Calculations on Hf5Al (space group P-62m) with DFT (PBEsol) yield an electronic DOS in a window of about ±0.2 eV centered on the Fermi energy of 0.668 states/eV per atom.
Calculations on Se2W5 (space group I4/mmm) with rVV10 yield an electronic DOS in a window of about ±0.2 eV centered on the Fermi energy of 0.561 states/eV per atom, a VRH shear modulus G of 41.65 GPa, a modulus of elasticity (Hill average) of 110.3 GPa, a stiffness matrix element C11 of 315.6 GPa, a stiffness matrix element C12 of 76.40 GPa and a stiffness matrix element C13 of 48.95 GPa.
With SOGGA, we obtain for Cu2Ga4VZr (space group P4mm) (uniaxial strain ε = +3% along [100]) an electronic DOS in a window of about ±0.2 eV centered on the Fermi energy of 0.556 states/eV per atom.
With vdW-DF-cx, we obtain for ordered TiSi0.5Ge0.5 (space group Pmmm) (sheared by +3% between the [001] and [100] axes) an electronic DOS in a window of about ±0.2 eV centered on the Fermi energy of 0.595 states/eV per atom, an average Fermi velocity of 3.631 10⁵ m/s, an E_strain of 2.618 meV per atom and a stress in shear of 1.832 GPa.
With DFT (PBEsol), we obtain for GePd2V (space group I4/mmm) (remark: not the ground state) an electronic DOS in a window of about ±0.2 eV centered on the Fermi energy of 0.790 states/eV per atom, an average Fermi velocity of 2.545 10⁵ m/s, a spin polarisation near the Fermi level of 52.40 % and a highest spin magnetic moment among all atomic sites of 1.164 μ_B.
Calculations on PoSe3 (space group Im-3m) (+0.75% biaxial strain in the (001) plane) with r2SCAN+SOC yield an electronic DOS in a window of about ±0.2 eV centered on the Fermi energy of 0.522 states/eV per atom and an average Fermi velocity of 11.31 10⁵ m/s.
With DFT (LDA), we obtain for NiAu3InBi (space group P3m1) an electronic DOS in a window of about ±0.2 eV centered on the Fermi energy of 0.376 states/eV per atom.
With hybrid DFT (HSE06), we obtain for MoSSc2 (space group R-3m) an electronic DOS in a window of about ±0.2 eV centered on the Fermi energy of 0.369 states/eV per atom, a spin polarisation near the Fermi level of 15.95 % and a highest spin magnetic moment among all atomic sites of 1.057 μ_B.
With vdW-DF3-opt2, we obtain for Ag2Cu2Ru3 (space group I4mm) an electronic DOS in a window of about ±0.2 eV centered on the Fermi energy of 0.989 states/eV per atom.
With HISS, we obtain for Ag5Cu3 (space group P2/m) (+1.6% (001) biaxial strain) an electronic DOS in a window of about ±0.2 eV centered on the Fermi energy of 0.240 states/eV per atom.
Calculations on InPb3Pd2 (space group Fmm2) with HSEsol yield an electronic DOS in a window of about ±0.2 eV centered on the Fermi energy of 0.331 states/eV per atom.
With hybrid DFT (HSE06), we obtain for Ir2O6Sr (space group P-31m) (uniaxial strain ε = +1.5% along [0001]) an electronic DOS in a window of about ±0.2 eV centered on the Fermi energy of 0.105 states/eV per atom, a spin polarisation near the Fermi level of -100 % and a highest spin magnetic moment among all atomic sites of 1.102 μ_B.
With optB88-vdW, we obtain for AgAl5NiRh (space group P3m1) (4 GPa) an electronic DOS in a window of about ±0.2 eV centered on the Fermi energy of 0.226 states/eV per atom.
Calculations on B4GaN2P3 (space group R3m) with rev-vdW-DF2 yield an electronic DOS in a window of about ±0.2 eV centered on the Fermi energy of 0.136 states/eV per atom.
With WC, we obtain for Mg2Ni2Si3 (space group C2/m) (8 GPa) an electronic DOS in a window of about ±0.2 eV centered on the Fermi energy of 0.282 states/eV per atom.
With r2SCAN-L, we obtain for Au6InSn (space group Cmmm) an electronic DOS in a window of about ±0.2 eV centered on the Fermi energy of 0.357 states/eV per atom.